Calculated properties

We ran r²SCAN on La2CuSi2 in C2/m and found that its bulk modulus B$_0$ is 58 GPa. We ran r²SCAN on MgTiPd2 in Fm-3m and found that its bulk modulus B$_0$ is 139 GPa.